[PBEsol] YIrBi [P-62m]: stiffness matrix element C33 = 154.9 GPa, stiffness matrix element C44 = 56.56 GPa, Poisson's ratio (Hill) = 0.315, longitudinal wave velocity of the polycrystalline aggregate = 3.873 km s⁻¹, aggregate shear-wave velocity V_S = 2.012 km s⁻¹, θ_D from elastic constants = 239.8 K
[HISS+SOC] CdMgTe3Zn [#8], (010) slab, 6.7 Å thick: conduction band minimum below the vacuum level = 3.2 eV
[r2SCAN] CuPt2 [#12]: unit cell dimension a = 9.343 Å, b = 5.458 Å, c-axis lattice parameter = 6.688 Å, interaxial angle β in the conventional cell = 90.37 degrees
[HSE06] ordered Hg0.2Zn0.8S0.4Te0.6 [#160], (11-20) slab, 8.3 Å thick: calculated E_g (direct) = 2.186 eV
[LDA (VWN)] manganese disilicide [#139], (001) slab, 14.6 Å thick: DOS within ~0.2 eV of E_F = 0.912 states/eV per atom
[r2SCAN] AcMnOTe2 [#12], neutral Ac interstitial (Ac_i), 30-atom simulation cell (remark: not the ground state): maximum host-atom displacement = 2.182 Å
[PBEsol] Ge2WZr2 [#127], Nb incorporated on the Zr sublattice (Nb_Zr), site fraction 1/12: substitution energy = 1.0 eV
[PBEsol+DMFT] Ba3BiFe2O9 [#164], neutral Ba-site vacancy (V_Ba) (site 1 of 2), 30-atom simulation cell: maximum long-time d-shell magnetic moment in the paramagnetic phase = 3.375 μB, largest instantaneous d-shell magnetic moment = 3.588 μB